DFT results

We ran r²SCAN on Y2O3 (R-3c) and found that its distance to the next valence band is 0.00 eV.
When Pd4Cu5Ge (P-1) is calculated with r²SCAN, the states at the Fermi level is 0.27 per eV per atom.
When Na2ZrSe3 (sodium zirconium selenide) (C2/m) is calculated with GW (G0W0 from r²SCAN), the theoretical least direct gap is 2.76 eV, the quasiparticle weight at valence top is 0.76, the quasiparticle weight at conduction bottom is 0.76, the theoretical band gap with spin-orbit coupling is 2.49 eV and the theoretical least direct gap with spin-orbit coupling is 2.73 eV.
We ran r²SCAN on Mg6AgGa3 (P21/m) and found that its electrons per atom (filled shells, Ag 4d) is 9.9, its band centre from the Fermi level (filled shells, Ag 4d) is -5.57 eV, its electrons per atom (filled shells, Ga 4s) is 1.6, its band centre from the Fermi level (filled shells, Ga 4s) is -6.15 eV, its electrons per atom (filled shells, Ga 4p) is 3.1 and its band centre from the Fermi level (filled shells, Ga 4p) is -2.96 eV.